Computed values

| compound | symmetry | system | method | strain energy per atom [meV/atom] | ⟨σ∥⟩ (tension positive) [GPa] |
|---|---|---|---|---|---|
| Zr3O | R-3c | +3% biaxial strain in the (11-20) plane, other dimensions held | SevenNet-0 (machine-learned potential) | 20.37 | 5.616 |
| HgZnCu4Ge2S2Se6 | Cm | +3% biaxial strain in the (001) plane | SevenNet-l3i5+D3(BJ) (machine-learned potential) | 11.08 | 2.723 |